First-principles data

With r²SCAN, we obtain for monoclinic Na3Mn2CrS6 in C2/m a hole effective mass at 10° from the a axis of 1.2 mₑ, a hole effective mass along the b axis of 1.7 mₑ and a mh at 10° to the (001) plane normal of 3.9 mₑ. Calculations on monoclinic C10H10N4O4S2 in P2_1/c with r2SCAN+rVV10 yield an electric field gradient (EFG) Vzz at sulfur nuclei of 18.8 ×10²¹ V/m², an EFG asymmetry (S) of 0.73, an absolute value of the nuclear quadrupole coupling constant of sulfur of 31.5 MHz and a highest nuclear quadrupole resonance frequency of sulfur of 17.1 MHz.